transition-state theory on ωB97M-V//r²SCAN+rVV10 gives the ligand transfer F* + SiCl4 → Cl* + SiFCl3, which hands Cl to a top Al atom (originally bonded to 2 O and 2 F) on fluorinated α-phase Al₂O₃(0001) with 10.2 F per square nanometre (1.37 nm^2 surface supercell) (remark: r2SCAN+rVV10 missed its lab check on barriers; the starting site has a lower form) a log10 of the pseudo-first-order rate constant in s⁻¹ per free site, from the gas at 1 Torr and 150 °C of -1.2, a log10 of the pseudo-first-order rate constant in s⁻¹ per free site, from the gas at 1 Torr and 250 °C of -0.8, a log10 of the pseudo-first-order rate constant in s⁻¹ per free site, from the gas at 1 Torr and 350 °C of -0.5, a log10 k (k in s⁻¹) at 150 °C, starting from the adsorbed state of 5.9, a log10 k (k in s⁻¹) at 250 °C, starting from the adsorbed state of 7.0 and a log10 k (k in s⁻¹) at 350 °C, starting from the adsorbed state of 7.8. transition-state theory on ωB97M-V//r²SCAN+rVV10 gives the reaction O-SiHCl2* + H2O → O-SiHCl(OH)* + HCl (co-reactant's ligand exchange; following O-H* + SiHCl3 → O-SiHCl2* + HCl; the grafted Si is bonded to one O of the surface) on amorphous SiO₂ with 4.1 OH/nm² (periodic surface cell, 1.45 nm²) (remark: r2SCAN+rVV10 missed its lab check on barriers; one patch of a glass that a learned potential made) a lg(r/s⁻¹) per free surface site, gas → TS, 1 Torr, 100 °C of -1.0, a lg(r/s⁻¹) per free surface site, gas → TS, 1 Torr, 200 °C of -0.5, a lg(r/s⁻¹) per free surface site, gas → TS, 1 Torr, 300 °C of -0.2, a lg(r/s⁻¹) per free surface site, gas → TS, 1 Torr, 400 °C of 0.0, a log10 k (s⁻¹) for barrier crossing from the adsorbed state, 100 °C of 3.1 and a log10 k (s⁻¹) for barrier crossing from the adsorbed state, 200 °C of 4.8. transition-state theory on rev-vdW-DF2//r²SCAN+rVV10 gives the reaction SiHCl3(g) → SiHCl2* + Cl* (dissociative adsorption; the two halves go to facing atoms of two dimer rows) at whichever two nearby dimer atoms give the lowest path (bare Si and bare Si) on clean Ge(001)-2×1, with its top layer of Si (2.56 nm² cell) (remark: r2SCAN+rVV10 missed its lab check on barriers; a barrierless path may exist) a lg(r/s⁻¹) per free surface site, gas → TS, 1 Torr, 300 °C of 2.3, a lg(r/s⁻¹) per free surface site, gas → TS, 1 Torr, 400 °C of 2.2, a lg(r/s⁻¹) per free surface site, gas → TS, 1 Torr, 500 °C of 2.1, a log10 k (s⁻¹) for barrier crossing from the adsorbed state, 300 °C of 10.4, a log10 k (s⁻¹) for barrier crossing from the adsorbed state, 400 °C of 10.7 and a log10 k (s⁻¹) for barrier crossing from the adsorbed state, 500 °C of 10.9. transition-state theory on HSE06-D3(BJ)//r²SCAN+rVV10 gives the ligand transfer F* + TiCl4 → Cl* + TiFCl3, which hands Cl to a top Sn atom (originally bonded to 6 F) on (001) surface of SnF₄ (1.65 nm^2 surface supercell) (remark: r2SCAN+rVV10 missed its lab check on barriers) a log10 of the pseudo-first-order rate constant in s⁻¹ per free site, from the gas at 1 Torr and 150 °C of -0.1, a log10 of the pseudo-first-order rate constant in s⁻¹ per free site, from the gas at 1 Torr and 250 °C of 0.0, a log10 of the pseudo-first-order rate constant in s⁻¹ per free site, from the gas at 1 Torr and 350 °C of 0.1, a log10 k (k in s⁻¹) at 150 °C, starting from the adsorbed state of 7.5, a log10 k (k in s⁻¹) at 250 °C, starting from the adsorbed state of 8.3 and a log10 k (k in s⁻¹) at 350 °C, starting from the adsorbed state of 8.8. transition-state theory on rev-vdW-DF2//r²SCAN+rVV10 predicts that the etch step CF4(g) → CF3 (on 1 O) + F (on 1 Zr) (CF4 breaking its C-F bond) on uncovered monoclinic ZrO₂ (-111) (1.33 nm^2 surface supercell) (remark: not checked against measurements) has a log10 of the pseudo-first-order rate constant in s⁻¹ per free site, from the gas at 1 Torr and 25 °C of -26.3, a log10 of the pseudo-first-order rate constant in s⁻¹ per free site, from the gas at 1 Torr and 250 °C of -14.0, a log10 of the pseudo-first-order rate constant in s⁻¹ per free site, from the gas at 1 Torr and 600 °C of -7.3, a log10 k (k in s⁻¹) at 25 °C, starting from the adsorbed state of -19.4 and a log10 k (k in s⁻¹) at 250 °C, starting from the adsorbed state of -5.9. transition-state theory on HSE06-D3(BJ)//r²SCAN+rVV10 predicts that the reaction SiH4(g) → SiH3* + H* (dissociative adsorption) at two neighbouring top atoms (bare Si and bare Si) on otherwise hydrogen-terminated Si(111) surface (periodic surface cell, 1.15 nm²) (remark: r2SCAN+rVV10 missed its lab check on barriers) has a lg(r/s⁻¹) per free surface site, gas → TS, 1 Torr, 400 °C of 3.8, a lg(r/s⁻¹) per free surface site, gas → TS, 1 Torr, 600 °C of 3.8, a lg(r/s⁻¹) per free surface site, gas → TS, 1 Torr, 800 °C of 3.7, a lg(r/s⁻¹) per free surface site, gas → TS, 1 Torr, 1000 °C of 3.8, a log10 k (s⁻¹) for barrier crossing from the adsorbed state, 400 °C of 10.0 and a log10 k (s⁻¹) for barrier crossing from the adsorbed state, 600 °C of 10.3. transition-state theory on HSE06-D3(BJ)//r²SCAN+rVV10 gives the reaction SiH2Cl2(g) → SiH2Cl* + Cl* (dissociative adsorption) at the two atoms of one dimer (bare Si and bare Si) on otherwise H-covered Si(001)-2×1, with one As atom in the nearest like top site that isn't bonded to the site (no H on As, 2.36 nm² cell) (remark: r2SCAN+rVV10 missed its lab check on barriers) a lg(r/s⁻¹) per free surface site, gas → TS, 1 Torr, 400 °C of 4.6, a lg(r/s⁻¹) per free surface site, gas → TS, 1 Torr, 600 °C of 3.9, a lg(r/s⁻¹) per free surface site, gas → TS, 1 Torr, 800 °C of 3.5 and a lg(r/s⁻¹) per free surface site, gas → TS, 1 Torr, 1000 °C of 3.2. transition-state theory on rev-vdW-DF2//r²SCAN+rVV10 gives the reaction SiH2Cl2(g) → SiH2Cl* + Cl* (dissociative adsorption) at the two atoms of one dimer (bare Si and bare Si) on pseudomorphic Si₀.₇₅Ge₀.₂₅(001)-2×1 on the Si lattice (−1.0% strain), with co-adsorbed H on sites surrounding the reaction site (periodic surface cell, 2.36 nm²) (remark: r2SCAN+rVV10 missed its lab check on barriers; one random arrangement of the alloy) a lg(r/s⁻¹) per free surface site, gas → TS, 1 Torr, 400 °C of 2.7, a lg(r/s⁻¹) per free surface site, gas → TS, 1 Torr, 600 °C of 2.4, a lg(r/s⁻¹) per free surface site, gas → TS, 1 Torr, 800 °C of 2.3, a lg(r/s⁻¹) per free surface site, gas → TS, 1 Torr, 1000 °C of 2.2, a log10 k (s⁻¹) for barrier crossing from the adsorbed state, 400 °C of 11.1 and a log10 k (s⁻¹) for barrier crossing from the adsorbed state, 600 °C of 11.2. transition-state theory on HSE06-D3(BJ)//r²SCAN+rVV10 with a CCSD(T) cluster correction gives the etch step (*N)2(*NH)SiCl + H2O(g) → (*N)2(*NH)Si(OH) + HCl(g) (H2O replacing Cl) on β-Si₃N₄(0001) with a mixed termination of 6.0 NH and 6.0 Cl per nm² (supercell cross-section 1.50 nm²) (remark: r2SCAN+rVV10 missed its lab check on barriers) a common logarithm of the rate in s⁻¹ per empty site for crossing the barrier from the gas at 1 Torr and 25 °C of -22.4, a common logarithm of the rate in s⁻¹ per empty site for crossing the barrier from the gas at 1 Torr and 250 °C of -12.1, a common logarithm of the rate in s⁻¹ per empty site for crossing the barrier from the gas at 1 Torr and 600 °C of -6.5 and a log₁₀ of the surface reaction rate constant k (s⁻¹) from the adsorbed state at 25 °C of -16.1. transition-state theory on HSE06-D3(BJ)//r²SCAN+rVV10 gives the reaction GeCl2(g) + H* → GeHCl2* (insertion in a surface bond) at a surface Ge atom on H-terminated Ge(110) (periodic surface cell, 1.36 nm²) (remark: not checked against measurements) a lg(r/s⁻¹) per free surface site, gas → TS, 1 Torr, 300 °C of -3.3, a lg(r/s⁻¹) per free surface site, gas → TS, 1 Torr, 400 °C of -2.6, a lg(r/s⁻¹) per free surface site, gas → TS, 1 Torr, 500 °C of -2.1, a log10 k (s⁻¹) for barrier crossing from the adsorbed state, 300 °C of 1.9, a log10 k (s⁻¹) for barrier crossing from the adsorbed state, 400 °C of 3.5 and a log10 k (s⁻¹) for barrier crossing from the adsorbed state, 500 °C of 4.7. transition-state theory on r²SCAN+rVV10 predicts that the etch step CH3Cl(g) → CH3 (on 1 O) + Cl (on 1 Mg) (CH3Cl breaking its C-Cl bond) on MgO(100) (clean surface) (supercell cross-section 1.41 nm²) (remark: not checked against measurements) has a common logarithm of the rate in s⁻¹ per empty site for crossing the barrier from the gas at 1 Torr and 25 °C of -20.8, a common logarithm of the rate in s⁻¹ per empty site for crossing the barrier from the gas at 1 Torr and 250 °C of -10.6, a common logarithm of the rate in s⁻¹ per empty site for crossing the barrier from the gas at 1 Torr and 600 °C of -5.1, a log₁₀ of the surface reaction rate constant k (s⁻¹) from the adsorbed state at 25 °C of -16.8, a log₁₀ of the surface reaction rate constant k (s⁻¹) from the adsorbed state at 250 °C of -4.3 and a log₁₀ of the surface reaction rate constant k (s⁻¹) from the adsorbed state at 600 °C of 2.4. transition-state theory on ωB97M-V//r²SCAN+rVV10 with a CCSD(T) cluster correction predicts that the reaction SiH2(g) + CH3* → CH2(SiH3)* (insertion in a surface bond) at a surface C atom on otherwise H-covered 4H-SiC(000-1) (C-H at a neighbouring site, 0.98 nm² periodic surface cell) (remark: not checked against measurements; a structure isn't fully relaxed) has a lg(r/s⁻¹) per free surface site, gas → TS, 1 Torr, 1100 °C of 0.4, a lg(r/s⁻¹) per free surface site, gas → TS, 1 Torr, 1350 °C of 0.8 and a lg(r/s⁻¹) per free surface site, gas → TS, 1 Torr, 1600 °C of 1.2. transition-state theory on HSE06-D3(BJ)//r²SCAN+rVV10 predicts that the ligand transfer O* + SO2Cl2 → O-SO2Cl* + Cl*, which hands Cl to a top Mo atom (originally bonded to 6 O) on clean (010)-oriented α-MoO₃ slab (1.29 nm^2 surface supercell) (remark: not checked against measurements; a lower path may exist; the slab may be too thin) has a log10 of the pseudo-first-order rate constant in s⁻¹ per free site, from the gas at 1 Torr and 150 °C of -28.7, a log10 of the pseudo-first-order rate constant in s⁻¹ per free site, from the gas at 1 Torr and 250 °C of -23.1, a log10 of the pseudo-first-order rate constant in s⁻¹ per free site, from the gas at 1 Torr and 350 °C of -19.2, a log10 k (k in s⁻¹) at 150 °C, starting from the adsorbed state of -21.3, a log10 k (k in s⁻¹) at 250 °C, starting from the adsorbed state of -14.9 and a log10 k (k in s⁻¹) at 350 °C, starting from the adsorbed state of -10.6. transition-state theory on RPBE//r²SCAN+rVV10 gives the ligand transfer F* + Zn(CH3)2 → CH3* + ZnF(CH3), which hands CH3 to a top Hf atom (originally bonded to 5 F and 3 O) on fluorinated m-HfO₂(-111) with 18.3 F/nm² (1.31 nm^2 surface supercell) (remark: r2SCAN+rVV10 missed its lab check on barriers; a lower path may exist; the products lie above the transition state; the starting site has a lower form; the surface is metastable, as it has a lower form) a log10 of the pseudo-first-order rate constant in s⁻¹ per free site, from the gas at 1 Torr and 150 °C of -16.9, a log10 of the pseudo-first-order rate constant in s⁻¹ per free site, from the gas at 1 Torr and 250 °C of -13.5 and a log10 of the pseudo-first-order rate constant in s⁻¹ per free site, from the gas at 1 Torr and 350 °C of -11.1. transition-state theory on rev-vdW-DF2//r²SCAN+rVV10 gives the ligand transfer F* + HCl → Cl* + HF, which hands Cl to a top In atom (originally bonded to 3 O and 3 F) on fluorine-terminated bixbyite-type In₂O₃(111) with a F surface density of 3.4 nm⁻² (1.78 nm^2 surface supercell) (remark: r2SCAN+rVV10 missed its lab check on barriers; a barrierless path may exist) a log10 of the pseudo-first-order rate constant in s⁻¹ per free site, from the gas at 1 Torr and 150 °C of -0.3, a log10 of the pseudo-first-order rate constant in s⁻¹ per free site, from the gas at 1 Torr and 250 °C of 0.2, a log10 of the pseudo-first-order rate constant in s⁻¹ per free site, from the gas at 1 Torr and 350 °C of 0.6 and a log10 k (k in s⁻¹) at 150 °C, starting from the adsorbed state of 7.2. transition-state theory on rev-vdW-DF2//r²SCAN+rVV10 gives the ligand transfer F* + AlCl(CH3)2 → Cl* + AlF(CH3)2, which hands Cl to a top Al atom (originally bonded to 4 F and 2 O) on non-crystalline AlOF (1.39 nm^2 surface supercell) (remark: r2SCAN+rVV10 missed its lab check on barriers; a higher saddle may lie on the way; a lower path may exist; one site of one small amorphous model; the barrier may be largely the molecule's release from another site; the products lie above the transition state; the starting site has a lower form) a log10 of the pseudo-first-order rate constant in s⁻¹ per free site, from the gas at 1 Torr and 250 °C of -4.0, a log10 of the pseudo-first-order rate constant in s⁻¹ per free site, from the gas at 1 Torr and 350 °C of -3.5, a log10 k (k in s⁻¹) at 150 °C, starting from the adsorbed state of -7.2, a log10 k (k in s⁻¹) at 250 °C, starting from the adsorbed state of -3.5 and a log10 k (k in s⁻¹) at 350 °C, starting from the adsorbed state of -1.0.